PBEsol run on ZrTi₂N₃ (I4/mmm, #139) finished: density of states within about 0.2 eV of the Fermi energy = 0.373 states/eV per atom
r2SCAN+rVV10 run on PbSiBi₂ (R3m, #160), pressure: 2 GPa (remark: doubtful) finished: density of states within about 0.2 eV of the Fermi energy = 0.563 states/eV per atom, average Fermi velocity = 9.261 10⁵ m/s
WC run on TiCrC₂ (R-3m, #166), uniaxial ε_[0001] = -3.6%, ε⊥ = 0 finished: density of states within about 0.2 eV of the Fermi energy = 0.529 states/eV per atom, average Fermi velocity = 2.854 10⁵ m/s
r2SCAN run on cubic perovskite BaMoO₃ (Pm-3m, #221) finished: density of states within about 0.2 eV of the Fermi energy = 0.379 states/eV per atom
r2SCAN run on NiAl₂ (Immm, #71), -2.4% (001) biaxial strain, out-of-plane dimension fixed finished: density of states within about 0.2 eV of the Fermi energy = 0.249 states/eV per atom, average Fermi velocity = 7.515 10⁵ m/s, E_strain = 14.72 meV per atom, average in-plane normal stress (+ tensile, − compressive) = -7.739 GPa
PBEsol run on Ti₄CdAlC₂ (P-6m2, #187), +1.6% (10-10) biaxial strain, out-of-plane dimension fixed finished: density of states within about 0.2 eV of the Fermi energy = 0.535 states/eV per atom, E_strain = 6.803 meV per atom, average in-plane normal stress (+ tensile, − compressive) = 4.798 GPa
revPBE run on In₂Te₃, atomically thin sheet, in-plane εxx = εyy = +1.5% finished: density of states within about 0.2 eV of the Fermi energy = 0.357 states/eV per atom
PBE run on Hg₂Ca₂AsSb (P4mm, #99) finished: density of states within about 0.2 eV of the Fermi energy = 0.176 states/eV per atom